Computed values

Crystal & Space group & Functional & Width of the hyperbolic frequency range [eV] & Mean ε2 over 800–2500 nm (interband only, no Drude term) \\
\hline
Mg2Ru2SnGe & P4mm & r²SCAN & 0.02 & 21 \\
Sr4Cu3Al & Pmm2 & r²SCAN & 0.00 & 27 \\
La3Cu2Ga7 & R-3m & r²SCAN & 0.00 & 42 \\
Sc3AuZn2 & P4/mmm & r²SCAN & 0.00 & 23 \\
La2Ag4InAl3 & P-4m2 & r²SCAN & 0.00 & 28 \\
Ca5Mg4Rh4 & I4/m & r²SCAN & 0.00 & 39 \\
V4O9 & Pnma & r2SCAN+U & 0.52 & 2.2 \\
SrIn6Sn2 & P-3m1 & r²SCAN & 0.00 & 80 \\